At the DFT (r2SCAN) level, LaCuMnSe3 (P21/m) shows a rigidity modulus of 29.3 GPa, an elastic modulus (E) of 75.4 GPa, a Poisson's ratio (μ) of 0.29, a crystallographic density Dx of 6.01 g/cc, a modulus of hydrostatic compression of 56.8 GPa and a universal anisotropic index of 0.45.
At the DFT (r2SCAN) level, Zr3MnRu4 (P4/mmm) shows a rigidity modulus of 88.5 GPa, an elastic modulus (E) of 229 GPa, a Poisson's ratio (μ) of 0.30, a crystallographic density Dx of 9.23 g/cc, a modulus of hydrostatic compression of 188 GPa and a universal anisotropic index of 0.25.